- Nb5Co5RuPt (Imm2): HISS computed energy gap 0.00 eV
- SrIr2In2 (I4/mmm), (100) surface, 6.7 Å film: hybrid DFT (HSE06) computed energy gap 0.00 eV
- RuSe2 (Pa-3), (001) surface, 12.0 Å film: DFT (r2SCAN) computed energy gap 0.77 eV [measured: bulk RuSe2 (Pa-3): band gap = 0.9 eV]
- FeCoNi (Pnma): hybrid DFT (HSE06) computed energy gap 0.00 eV